Relaxed structures from a DFT study of S on N's site next to interstitial N in AlN (P63mc)

They can include metastable forms and reference structures, such as a clean host or a free molecule. Learned potentials proposed many of the starting structures, and made any amorphous part.

A periodic cell (Al150N150S, charge +1, net moment 1 μB), relaxed in HSE06:
301
Lattice="15.5237 0 0 -7.7618 13.4439 0 0 0 14.9044" pbc="T T T"
Al -0.001 1.79 -0.001
Al 9.318 1.79 -0.001
Al 12.42 1.794 -0.001
Al -1.554 4.478 0.001
Al 10.871 4.478 0.001
Al -3.103 7.168 0.002
Al -4.653 9.856 0
Al -1.554 9.856 0
Al 3.105 12.555 -0.001
Al 6.211 12.555 -0.001
Al 4.658 6.296 1.715
N 4.659 4.396 1.778
N 3.053 7.221 1.779
N 6.263 7.22 1.78
N 0.004 1.795 1.897
N 3.103 1.764 1.883
N 6.214 1.763 1.883
N 9.313 1.795 1.897
N 12.42 1.795 1.896
N -1.548 4.479 1.898
N 1.568 4.487 1.896
N 7.749 4.487 1.896
N 10.865 4.479 1.898
N -3.104 7.165 1.899
N 0.006 7.164 1.901
N 9.31 7.164 1.901
N -4.655 9.851 1.897
N -1.552 9.851 1.897
N 1.546 9.869 1.885
N 4.658 9.86 1.886
N 7.771 9.868 1.885
N -6.206 12.539 1.889
N -3.103 12.532 1.895
N -0.001 12.539 1.888
N 3.106 12.551 1.897
N 6.211 12.551 1.897
Al 1.545 0.879 2.473
Al 4.658 0.875 2.474
Al 7.772 0.879 2.473
Al 10.87 0.9 2.482
Al 13.971 0.9 2.482
Al 3.097 3.546 2.457
Al 6.22 3.546 2.457
Al 0.005 3.587 2.483
Al 9.312 3.587 2.483
Al 12.42 3.584 2.483
Al -1.551 6.27 2.48
Al 1.572 6.284 2.478
Al 7.745 6.284 2.478
Al 10.868 6.27 2.48
Al -3.104 8.957 2.482
Al 0.002 8.962 2.479
Al 3.097 8.98 2.464
Al 6.22 8.979 2.465
Al 9.314 8.961 2.479
Al -4.658 11.642 2.479
Al -1.549 11.642 2.479
Al 1.553 11.657 2.475
Al 4.658 11.656 2.482
Al 7.764 11.657 2.475
S 4.658 5.804 3.881
N 1.522 0.857 4.37
N 4.658 0.869 4.384
N 7.795 0.856 4.37
N 10.872 0.903 4.379
N 13.968 0.903 4.379
N 3.046 3.456 4.374
N 6.272 3.455 4.374
N 0.007 3.591 4.383
N 9.31 3.591 4.383
N 12.42 3.586 4.38
N -1.552 6.268 4.378
N 1.584 6.289 4.396
N 7.733 6.289 4.397
N 10.869 6.268 4.378
N -3.103 8.954 4.38
N 0.002 8.959 4.384
N 3.065 9.035 4.365
N 6.251 9.034 4.365
N 9.314 8.959 4.384
N -4.659 11.639 4.38
N -1.548 11.639 4.38
N 1.552 11.671 4.372
N 4.658 11.657 4.382
N 7.764 11.671 4.372
Al 3.06 1.687 4.974
Al 6.258 1.687 4.974
Al -0.005 1.79 4.964
Al 9.322 1.79 4.964
Al 12.42 1.796 4.967
Al -1.552 4.478 4.968
Al 1.56 4.472 4.983
Al 7.757 4.471 4.983
Al 10.869 4.477 4.968
Al -3.103 7.165 4.966
Al -0.02 7.166 4.971
Al 9.337 7.166 4.971
Al -4.651 9.85 4.969
Al -1.556 9.85 4.969
Al 1.524 9.91 4.969
Al 4.658 9.867 4.974
Al 7.793 9.91 4.969
Al -6.212 12.53 4.969
Al -3.103 12.517 4.969
Al 0.006 12.53 4.969
Al 3.107 12.556 4.964
Al 6.209 12.556 4.964
Al 4.659 3.995 5.087
N 4.658 6.764 5.142
Al 2.907 7.377 5.154
Al 6.41 7.376 5.154
N 0.003 1.792 6.862
N 3.104 1.779 6.87
N 6.213 1.779 6.87
N 9.313 1.791 6.862
N 12.42 1.794 6.864
N 4.659 4.422 6.881
N -1.552 4.48 6.865
N 1.557 4.485 6.881
N 7.76 4.485 6.881
N 10.869 4.48 6.865
N -3.103 7.168 6.862
N -0.015 7.167 6.868
N 9.332 7.167 6.868
N -4.654 9.856 6.864
N -1.553 9.856 6.864
N 1.543 9.88 6.871
N 4.658 9.856 6.882
N 7.774 9.88 6.871
N -6.203 12.548 6.865
N -3.103 12.538 6.864
N -0.004 12.547 6.865
N 3.104 12.552 6.863
N 6.213 12.552 6.863
N 2.998 7.237 7.009
N 6.319 7.237 7.009
Al 4.659 6.308 7.299
Al 4.658 11.664 7.45
Al 1.546 0.889 7.46
Al 4.658 0.881 7.457
Al 7.771 0.889 7.46
Al 10.87 0.9 7.451
Al 13.971 0.9 7.45
Al -0.005 3.58 7.453
Al 3.085 3.567 7.493
Al 6.232 3.567 7.493
Al 9.322 3.58 7.453
Al 12.42 3.583 7.453
Al -1.562 6.27 7.455
Al 1.505 6.267 7.517
Al 7.812 6.267 7.517
Al 10.879 6.27 7.455
Al -3.103 8.959 7.453
Al -0.003 8.964 7.455
Al 3.088 9.019 7.527
Al 6.229 9.019 7.527
Al 9.32 8.964 7.455
Al -4.656 11.646 7.454
Al -1.551 11.645 7.454
Al 1.549 11.667 7.458
Al 7.768 11.667 7.458
N 4.658 0.89 9.349
N 10.868 0.899 9.347
N 13.972 0.899 9.347
N -0.004 3.581 9.347
N 9.321 3.581 9.348
N 12.42 3.585 9.349
N 4.658 6.273 9.297
N -3.103 8.96 9.349
N -4.656 11.649 9.35
N -1.551 11.649 9.35
N 4.658 11.665 9.346
N 1.552 0.896 9.351
N 7.765 0.896 9.351
N 3.104 3.581 9.374
N 6.213 3.581 9.375
N -1.555 6.272 9.351
N 1.535 6.266 9.398
N 7.782 6.266 9.398
N 10.872 6.272 9.351
N -0.001 8.963 9.35
N 3.104 8.988 9.404
N 6.213 8.988 9.404
N 9.318 8.963 9.35
N 1.552 11.659 9.352
N 7.765 11.659 9.352
Al -0.002 1.791 9.937
Al 3.107 1.78 9.939
Al 6.21 1.78 9.939
Al 9.319 1.791 9.937
Al 12.42 1.794 9.935
Al -1.554 4.48 9.938
Al 1.54 4.47 9.947
Al 4.658 4.502 9.929
Al 7.777 4.47 9.947
Al 10.871 4.48 9.938
Al -3.103 7.169 9.94
Al -0.015 7.176 9.948
Al 3.116 7.166 9.916
Al 6.201 7.166 9.916
Al 9.332 7.176 9.948
Al -4.652 9.858 9.937
Al -1.554 9.858 9.937
Al 1.537 9.872 9.95
Al 7.78 9.872 9.95
Al -6.205 12.548 9.938
Al -3.103 12.541 9.937
Al -0.002 12.548 9.938
Al 3.105 12.555 9.937
Al 6.212 12.555 9.937
Al 4.658 9.887 9.958
N 0 1.791 11.834
N 3.107 1.78 11.829
N 6.21 1.78 11.829
N 9.317 1.791 11.834
N 12.42 1.794 11.833
N -1.552 4.481 11.835
N 1.543 4.471 11.832
N 7.774 4.471 11.832
N 10.869 4.481 11.835
N -3.103 7.17 11.836
N -0.012 7.177 11.836
N 9.329 7.177 11.836
N -4.652 9.858 11.833
N -1.555 9.858 11.833
N 1.538 9.868 11.836
N 4.658 9.88 11.838
N 7.779 9.868 11.837
N -6.205 12.547 11.833
N -3.103 12.542 11.832
N -0.002 12.547 11.832
N 3.105 12.552 11.833
N 6.212 12.552 11.833
N 4.658 4.49 11.856
N 3.113 7.167 11.851
N 6.203 7.167 11.851
Al 1.55 0.892 12.417
Al 4.658 0.886 12.415
Al 7.767 0.892 12.417
Al 10.869 0.899 12.42
Al 13.971 0.899 12.42
Al -0.007 3.58 12.424
Al 3.09 3.57 12.391
Al 6.227 3.57 12.391
Al 9.324 3.58 12.424
Al 12.42 3.584 12.421
Al -1.557 6.272 12.424
Al 1.535 6.267 12.386
Al 4.658 6.277 12.436
Al 7.782 6.267 12.386
Al 10.874 6.272 12.424
Al -3.103 8.961 12.421
Al -0.007 8.965 12.424
Al 3.101 8.986 12.385
Al 6.216 8.986 12.385
Al 9.324 8.965 12.424
Al -4.655 11.648 12.418
Al -1.552 11.648 12.418
Al 1.552 11.66 12.419
Al 4.658 11.668 12.425
Al 7.765 11.66 12.419
N 1.546 0.888 14.312
N 4.658 0.887 14.311
N 7.771 0.888 14.312
N 10.869 0.9 14.317
N 13.971 0.9 14.317
N -0.003 3.582 14.321
N 3.078 3.557 14.281
N 6.239 3.557 14.281
N 9.32 3.582 14.321
N 12.42 3.584 14.318
N -1.557 6.27 14.321
N 1.522 6.261 14.279
N 7.795 6.261 14.279
N 10.874 6.27 14.321
N -3.103 8.959 14.319
N 0 8.96 14.32
N 3.099 9.003 14.275
N 6.218 9.003 14.275
N 9.317 8.96 14.32
N -4.656 11.646 14.316
N -1.551 11.646 14.316
N 1.554 11.662 14.314
N 4.658 11.665 14.319
N 7.763 11.662 14.314
N 4.658 6.274 14.439
Al 4.658 4.368 14.799
Al 3.009 7.232 14.797
Al 6.308 7.232 14.798
Al 3.098 1.767 14.891
Al 6.219 1.767 14.89
Al 1.546 4.477 14.891
Al 7.77 4.477 14.891
Al -0.014 7.168 14.903
Al 9.331 7.168 14.903
Al 1.543 9.877 14.894
Al 4.658 9.874 14.886
Al 7.774 9.877 14.894
Al -6.207 12.544 14.898
Al -3.103 12.537 14.901
Al 0 12.544 14.898

A periodic cell (Al150N150S), relaxed in HSE06:
301
Lattice="15.5237 0 0 -7.7618 13.4439 0 0 0 14.9044" pbc="T T T"
Al -0.001 1.793 0.001
Al 9.313 1.793 0.001
Al 12.418 1.795 0.001
Al -1.554 4.479 0.003
Al 10.867 4.479 0.003
Al -3.105 7.168 0.004
Al -0.007 7.166 0.001
Al 9.32 7.166 0.001
Al -4.657 9.855 0.001
Al -1.554 9.855 0.001
Al 3.103 12.555 0
Al 6.21 12.555 0
N 3.047 7.238 1.749
N 6.266 7.238 1.749
N 4.656 4.389 1.753
Al 4.656 6.303 1.78
N 0.002 1.796 1.899
N 3.101 1.771 1.885
N 6.212 1.771 1.885
N 9.31 1.796 1.899
N 12.418 1.795 1.897
N -1.55 4.478 1.9
N 1.569 4.491 1.896
N 7.744 4.491 1.896
N 10.862 4.478 1.9
N -3.105 7.164 1.9
N 0.011 7.161 1.902
N 9.302 7.161 1.902
N -4.657 9.85 1.897
N -1.554 9.85 1.897
N 1.541 9.872 1.88
N 4.656 9.863 1.879
N 7.771 9.872 1.88
N -6.207 12.541 1.889
N -3.105 12.534 1.895
N -0.004 12.541 1.889
N 3.104 12.552 1.897
N 6.209 12.552 1.897
Al 1.548 0.884 2.477
Al 4.656 0.881 2.478
Al 7.765 0.884 2.477
Al 10.866 0.9 2.483
Al 13.97 0.9 2.483
Al 0.009 3.591 2.485
Al 3.107 3.565 2.473
Al 6.206 3.565 2.473
Al 9.304 3.591 2.485
Al 12.418 3.586 2.485
Al -1.547 6.271 2.482
Al 1.594 6.288 2.49
Al 7.718 6.288 2.49
Al 10.86 6.271 2.482
Al -3.105 8.955 2.484
Al 0.004 8.959 2.479
Al 3.094 8.976 2.46
Al 6.219 8.976 2.46
Al 9.309 8.959 2.479
Al -4.66 11.642 2.48
Al -1.551 11.642 2.48
Al 1.55 11.656 2.476
Al 4.656 11.652 2.484
Al 7.763 11.656 2.476
S 4.656 5.803 3.868
N 1.519 0.847 4.373
N 7.794 0.847 4.373
N 4.656 0.855 4.386
N 10.87 0.899 4.38
N 13.966 0.899 4.38
N 3.037 3.427 4.385
N 6.276 3.427 4.385
N 0.004 3.588 4.384
N 9.308 3.588 4.384
N 12.418 3.584 4.381
N -1.557 6.267 4.379
N 1.565 6.29 4.406
N 7.748 6.29 4.406
N 10.869 6.267 4.379
N -3.105 8.953 4.381
N -0.004 8.959 4.384
N 3.056 9.028 4.358
N 6.257 9.028 4.358
N 9.317 8.959 4.384
N -4.661 11.634 4.38
N -1.55 11.634 4.38
N 4.656 11.647 4.383
N 1.55 11.665 4.372
N 7.763 11.665 4.372
Al 3.06 1.679 4.98
Al 6.253 1.679 4.98
Al -0.004 1.788 4.962
Al 9.316 1.788 4.962
Al 12.418 1.793 4.966
Al -1.552 4.477 4.967
Al 1.569 4.471 4.978
Al 7.744 4.471 4.978
Al 10.865 4.477 4.967
Al -3.105 7.162 4.966
Al -0.019 7.163 4.974
Al 9.332 7.163 4.974
Al -4.654 9.846 4.969
Al -1.557 9.846 4.969
Al 4.656 9.841 4.968
Al 1.526 9.899 4.968
Al 7.787 9.899 4.968
Al -6.216 12.525 4.97
Al -3.105 12.512 4.969
Al 0.005 12.525 4.97
Al 3.106 12.548 4.962
Al 6.207 12.548 4.962
Al 4.656 4.031 5.056
N 4.656 6.804 5.192
Al 2.937 7.345 5.151
Al 6.376 7.345 5.151
N 0.001 1.788 6.862
N 3.1 1.769 6.877
N 6.212 1.769 6.877
N 9.312 1.788 6.862
N 12.418 1.792 6.864
N 4.656 4.416 6.869
N -1.555 4.477 6.865
N 1.552 4.482 6.88
N 7.761 4.482 6.88
N 10.868 4.477 6.865
N -3.105 7.167 6.863
N -0.029 7.167 6.872
N 9.342 7.167 6.872
N -4.654 9.855 6.866
N -1.557 9.855 6.866
N 1.535 9.885 6.87
N 4.656 9.853 6.88
N 7.777 9.885 6.87
N -6.204 12.545 6.867
N -3.105 12.533 6.866
N -0.007 12.545 6.867
N 3.102 12.55 6.862
N 6.211 12.55 6.862
N 2.966 7.246 7.03
N 6.346 7.246 7.03
Al 4.656 6.325 7.231
Al 10.867 0.897 7.449
Al 13.969 0.897 7.449
Al -0.005 3.578 7.449
Al 9.318 3.578 7.449
Al 4.656 11.658 7.445
Al 1.544 0.887 7.46
Al 4.656 0.878 7.458
Al 7.769 0.887 7.46
Al 3.089 3.568 7.479
Al 6.224 3.568 7.479
Al 12.418 3.581 7.453
Al -1.567 6.268 7.456
Al 1.496 6.268 7.515
Al 7.816 6.268 7.515
Al 10.88 6.268 7.456
Al -3.105 8.957 7.453
Al -0.005 8.962 7.454
Al 3.08 9.016 7.522
Al 6.233 9.016 7.522
Al 9.317 8.962 7.454
Al -4.658 11.643 7.455
Al -1.553 11.643 7.455
Al 1.546 11.666 7.457
Al 7.766 11.666 7.457
N 10.867 0.899 9.347
N 13.97 0.899 9.347
N -0.008 3.578 9.346
N 9.321 3.578 9.346
N 4.656 6.274 9.278
N 4.656 11.667 9.343
N 1.548 0.894 9.353
N 4.656 0.887 9.351
N 7.765 0.894 9.353
N 3.1 3.579 9.365
N 6.212 3.579 9.365
N 12.418 3.583 9.35
N -1.56 6.27 9.352
N 1.524 6.261 9.399
N 7.789 6.261 9.399
N 10.873 6.27 9.353
N -3.105 8.959 9.351
N -0.004 8.963 9.35
N 3.1 8.996 9.403
N 6.213 8.996 9.403
N 9.317 8.963 9.35
N -4.658 11.648 9.351
N -1.553 11.648 9.351
N 1.549 11.661 9.352
N 7.764 11.661 9.352
Al -0.004 1.79 9.937
Al 3.105 1.782 9.933
Al 6.208 1.782 9.933
Al 9.317 1.79 9.937
Al 12.418 1.793 9.935
Al -1.555 4.479 9.938
Al 1.539 4.468 9.941
Al 4.656 4.508 9.909
Al 7.774 4.468 9.941
Al 10.868 4.479 9.938
Al -3.105 7.168 9.942
Al -0.018 7.174 9.947
Al 3.115 7.164 9.89
Al 6.197 7.164 9.89
Al 9.331 7.174 9.947
Al -4.655 9.857 9.938
Al -1.556 9.857 9.938
Al 1.535 9.873 9.947
Al 7.778 9.873 9.947
Al -6.207 12.548 9.939
Al -3.105 12.541 9.938
Al -0.004 12.548 9.939
Al 3.103 12.554 9.935
Al 6.209 12.554 9.935
Al 4.656 9.888 9.951
N -0.002 1.792 11.834
N 3.105 1.78 11.824
N 6.208 1.78 11.824
N 9.315 1.792 11.834
N 12.418 1.794 11.834
N -1.554 4.481 11.836
N 1.54 4.469 11.825
N 4.656 4.488 11.837
N 7.772 4.469 11.825
N 10.867 4.481 11.836
N -3.105 7.169 11.838
N -0.016 7.177 11.834
N 3.109 7.17 11.831
N 6.204 7.17 11.831
N 9.329 7.177 11.834
N -4.654 9.858 11.834
N -1.557 9.858 11.834
N 1.532 9.871 11.833
N 4.656 9.884 11.831
N 7.78 9.871 11.833
N -6.206 12.548 11.833
N -3.105 12.542 11.833
N -0.005 12.548 11.833
N 3.102 12.554 11.832
N 6.21 12.554 11.832
Al 1.55 0.894 12.417
Al 4.656 0.889 12.414
Al 7.763 0.894 12.417
Al 10.866 0.899 12.422
Al 13.97 0.899 12.422
Al -0.006 3.581 12.424
Al 3.091 3.573 12.383
Al 6.222 3.573 12.383
Al 9.319 3.581 12.424
Al 12.418 3.585 12.422
Al -1.557 6.272 12.426
Al 1.537 6.267 12.376
Al 4.656 6.279 12.416
Al 7.776 6.267 12.376
Al 10.87 6.272 12.426
Al -3.105 8.961 12.423
Al -0.008 8.964 12.423
Al 3.1 8.985 12.373
Al 6.213 8.985 12.373
Al 9.321 8.964 12.423
Al -4.657 11.649 12.42
Al -1.554 11.649 12.42
Al 1.549 11.66 12.419
Al 4.656 11.667 12.423
Al 7.764 11.66 12.419
N 1.546 0.891 14.313
N 4.656 0.89 14.31
N 7.766 0.891 14.313
N 10.866 0.901 14.318
N 13.97 0.901 14.318
N -0.003 3.584 14.321
N 3.077 3.559 14.27
N 6.236 3.559 14.27
N 9.316 3.584 14.321
N 12.418 3.586 14.319
N -1.557 6.271 14.323
N 1.522 6.262 14.267
N 7.79 6.262 14.267
N 10.87 6.271 14.323
N -3.105 8.959 14.32
N -0.002 8.96 14.319
N 3.097 9.007 14.26
N 6.215 9.007 14.26
N 9.315 8.96 14.319
N -4.658 11.647 14.316
N -1.553 11.647 14.316
N 1.551 11.664 14.313
N 4.656 11.668 14.316
N 7.762 11.664 14.313
N 4.656 6.277 14.396
Al 4.656 4.385 14.792
Al 3.02 7.23 14.786
Al 6.293 7.23 14.786
Al 3.098 1.777 14.895
Al 6.214 1.777 14.895
Al 1.552 4.482 14.892
Al 7.761 4.482 14.892
Al 1.544 9.875 14.89
Al 4.656 9.872 14.879
Al 7.768 9.875 14.89
Al -6.208 12.546 14.9
Al -3.105 12.541 14.902
Al -0.003 12.546 14.9

A periodic cell (Al150N150S, charge +1, net moment 1 μB), relaxed in DD-r2SCAN (23.6% exact exchange):
301
Lattice="15.468 0 0 -7.734 13.3956 0 0 0 14.8518" pbc="T T T"
Al -0.003 1.785 0
Al 9.283 1.785 0
Al 12.374 1.789 0.001
Al -1.551 4.463 0.003
Al 10.83 4.463 0.003
Al -3.094 7.144 0.003
Al -0.016 7.143 0
Al 9.296 7.143 0
Al -4.639 9.822 0.002
Al -1.55 9.822 0.002
Al 3.092 12.511 0.001
Al 6.187 12.511 0.001
Al 4.639 6.274 1.707
N 4.64 4.38 1.772
N 3.04 7.196 1.774
N 6.239 7.195 1.775
N 0.002 1.789 1.892
N 3.089 1.758 1.878
N 6.19 1.758 1.878
N 9.278 1.789 1.892
N 12.374 1.79 1.89
N -1.545 4.464 1.893
N 1.56 4.472 1.891
N 7.719 4.472 1.891
N 10.824 4.464 1.893
N -3.094 7.141 1.894
N 0.004 7.14 1.896
N 9.276 7.14 1.896
N -4.641 9.817 1.892
N -1.548 9.817 1.892
N 1.538 9.834 1.88
N 4.64 9.826 1.881
N 7.741 9.834 1.88
N -6.186 12.495 1.883
N -3.094 12.488 1.889
N -0.003 12.495 1.883
N 3.093 12.508 1.892
N 6.186 12.508 1.892
Al 3.083 3.533 2.449
Al 6.196 3.533 2.449
Al 1.537 0.877 2.466
Al 4.64 0.873 2.467
Al 7.743 0.877 2.466
Al 10.829 0.898 2.475
Al 13.919 0.898 2.475
Al 0.003 3.575 2.476
Al 9.277 3.575 2.476
Al 12.374 3.573 2.476
Al -1.548 6.249 2.473
Al 10.827 6.249 2.473
Al 1.563 6.263 2.47
Al 7.716 6.263 2.47
Al -3.094 8.926 2.475
Al 0 8.931 2.472
Al 3.084 8.948 2.458
Al 6.196 8.948 2.459
Al 9.279 8.931 2.472
Al -4.643 11.601 2.472
Al -1.545 11.601 2.472
Al 1.546 11.616 2.468
Al 4.64 11.615 2.475
Al 7.734 11.616 2.469
S 4.64 5.791 3.868
N 1.516 0.856 4.356
N 4.64 0.867 4.37
N 7.764 0.855 4.356
N 10.831 0.901 4.365
N 13.916 0.901 4.365
N 3.035 3.446 4.36
N 6.246 3.445 4.36
N 0.005 3.58 4.369
N 9.275 3.579 4.369
N 12.374 3.575 4.366
N -1.548 6.247 4.364
N 10.828 6.247 4.364
N 1.577 6.268 4.383
N 7.702 6.268 4.383
N -3.094 8.924 4.366
N 0 8.929 4.37
N 9.279 8.929 4.371
N 3.052 9.004 4.352
N 6.227 9.003 4.353
N -4.645 11.599 4.366
N -1.544 11.599 4.366
N 1.545 11.63 4.358
N 4.64 11.617 4.369
N 7.735 11.63 4.359
Al -0.006 1.785 4.948
Al 9.286 1.785 4.948
Al 3.094 12.512 4.948
Al 6.185 12.513 4.948
Al 3.047 1.684 4.958
Al 6.233 1.683 4.958
Al 12.374 1.791 4.951
Al -1.549 4.463 4.952
Al 1.553 4.457 4.967
Al 7.727 4.456 4.967
Al 10.828 4.463 4.952
Al -3.094 7.14 4.951
Al -0.022 7.142 4.955
Al 9.301 7.141 4.955
Al -4.637 9.816 4.953
Al -1.552 9.816 4.953
Al 4.64 9.833 4.958
Al 1.516 9.876 4.954
Al 7.763 9.876 4.954
Al -6.192 12.487 4.953
Al -3.094 12.474 4.953
Al 0.004 12.487 4.953
Al 4.641 3.988 5.068
N 4.639 6.746 5.121
Al 2.895 7.352 5.138
Al 6.384 7.351 5.139
N 0.001 1.787 6.839
N 3.091 1.775 6.847
N 6.189 1.775 6.847
N 9.278 1.787 6.839
N 12.374 1.789 6.841
N -1.548 4.465 6.842
N 10.828 4.465 6.842
N -3.094 7.144 6.839
N -0.017 7.143 6.846
N 9.297 7.143 6.846
N -4.639 9.822 6.842
N -1.55 9.822 6.842
N 1.535 9.846 6.848
N 7.744 9.846 6.848
N -6.183 12.504 6.843
N -3.094 12.495 6.841
N -0.006 12.504 6.843
N 3.091 12.508 6.84
N 6.189 12.508 6.84
N 4.64 4.409 6.855
N 1.549 4.47 6.858
N 7.73 4.47 6.858
N 4.64 9.822 6.859
N 2.985 7.213 6.985
N 6.295 7.213 6.986
Al 4.64 6.289 7.278
Al 1.539 0.888 7.435
Al 4.64 0.88 7.433
Al 7.741 0.888 7.435
Al 10.829 0.898 7.426
Al 13.919 0.898 7.426
Al -0.007 3.569 7.428
Al 9.287 3.569 7.428
Al 12.374 3.572 7.428
Al -1.558 6.249 7.431
Al 10.838 6.249 7.431
Al -3.094 8.928 7.428
Al -0.005 8.934 7.43
Al 9.285 8.934 7.43
Al -4.641 11.605 7.429
Al -1.548 11.605 7.429
Al 1.542 11.627 7.434
Al 4.64 11.624 7.426
Al 7.738 11.627 7.434
Al 3.073 3.557 7.467
Al 6.207 3.557 7.467
Al 1.499 6.247 7.492
Al 7.781 6.247 7.492
Al 3.074 8.988 7.502
Al 6.205 8.988 7.502
N 1.544 0.894 9.32
N 4.64 0.889 9.318
N 7.735 0.894 9.32
N 10.827 0.898 9.316
N 13.92 0.898 9.316
N -0.006 3.569 9.316
N 3.091 3.57 9.342
N 6.189 3.57 9.342
N 9.285 3.569 9.316
N 12.374 3.574 9.318
N -1.552 6.251 9.319
N 4.64 6.252 9.268
N 10.831 6.251 9.319
N -3.094 8.929 9.318
N -0.003 8.933 9.319
N 9.282 8.933 9.319
N -4.641 11.609 9.318
N -1.547 11.609 9.318
N 1.544 11.619 9.321
N 4.64 11.624 9.315
N 7.735 11.619 9.321
N 1.527 6.245 9.366
N 7.752 6.245 9.367
N 3.091 8.957 9.372
N 6.189 8.957 9.372
Al -0.004 1.786 9.904
Al 3.094 1.776 9.905
Al 6.186 1.776 9.905
Al 9.284 1.786 9.904
Al 12.374 1.789 9.902
Al -1.55 4.466 9.904
Al 1.533 4.456 9.914
Al 4.64 4.487 9.896
Al 7.747 4.456 9.914
Al 10.83 4.466 9.904
Al -3.094 7.145 9.906
Al 3.103 7.142 9.884
Al 6.177 7.142 9.884
Al -0.017 7.152 9.915
Al 9.296 7.152 9.915
Al -4.638 9.824 9.904
Al -1.551 9.824 9.904
Al 1.53 9.838 9.916
Al 7.75 9.838 9.917
Al 4.64 9.852 9.925
Al -6.185 12.505 9.905
Al -3.094 12.498 9.903
Al -0.004 12.505 9.905
Al 3.092 12.511 9.903
Al 6.187 12.511 9.903
N -0.002 1.786 11.793
N 3.094 1.775 11.788
N 6.186 1.775 11.788
N 9.281 1.786 11.793
N 12.374 1.789 11.793
N -1.549 4.467 11.795
N 1.536 4.457 11.792
N 4.64 4.475 11.816
N 7.744 4.457 11.792
N 10.828 4.467 11.795
N -3.094 7.145 11.796
N 3.1 7.143 11.811
N 6.179 7.143 11.811
N -0.014 7.152 11.796
N 9.293 7.152 11.796
N -4.638 9.824 11.793
N -1.551 9.824 11.793
N 1.53 9.834 11.796
N 4.64 9.846 11.798
N 7.749 9.834 11.796
N -6.185 12.503 11.792
N -3.094 12.498 11.791
N -0.004 12.503 11.792
N 3.092 12.509 11.793
N 6.188 12.509 11.793
Al 3.077 3.558 12.349
Al 6.203 3.558 12.349
Al 1.527 6.246 12.344
Al 7.752 6.246 12.344
Al 3.088 8.955 12.344
Al 6.191 8.955 12.344
Al 1.542 0.89 12.374
Al 4.64 0.884 12.372
Al 7.737 0.89 12.374
Al 10.828 0.897 12.378
Al 13.919 0.897 12.378
Al -0.009 3.568 12.381
Al 9.289 3.568 12.381
Al 12.374 3.573 12.378
Al -1.553 6.251 12.382
Al 4.64 6.256 12.394
Al 10.833 6.251 12.382
Al -3.094 8.93 12.379
Al -0.009 8.935 12.382
Al 9.288 8.934 12.382
Al -4.64 11.608 12.376
Al -1.548 11.608 12.376
Al 1.544 11.619 12.377
Al 4.64 11.627 12.383
Al 7.735 11.619 12.377
N 3.065 3.545 14.233
N 6.214 3.545 14.233
N 1.514 6.24 14.231
N 7.765 6.24 14.231
N 3.086 8.971 14.227
N 6.194 8.971 14.227
N 1.538 0.886 14.263
N 4.64 0.885 14.262
N 7.741 0.886 14.263
N 10.828 0.898 14.268
N 13.919 0.898 14.268
N -0.005 3.57 14.272
N 9.285 3.57 14.272
N 12.374 3.573 14.269
N -1.554 6.249 14.272
N 10.833 6.249 14.272
N -3.094 8.928 14.27
N -0.002 8.929 14.271
N 9.281 8.929 14.271
N -4.641 11.606 14.267
N -1.547 11.606 14.267
N 1.546 11.621 14.265
N 4.64 11.624 14.27
N 7.733 11.621 14.265
N 4.64 6.253 14.391
Al 4.64 4.353 14.749
Al 2.996 7.208 14.748
Al 6.283 7.207 14.748
Al 3.084 1.761 14.839
Al 6.195 1.761 14.839
Al 1.539 4.462 14.84
Al 7.741 4.462 14.84
Al 1.535 9.843 14.843
Al 4.64 9.84 14.835
Al 7.744 9.843 14.843
Al -6.187 12.5 14.848
Al -3.094 12.494 14.85
Al -0.002 12.5 14.848
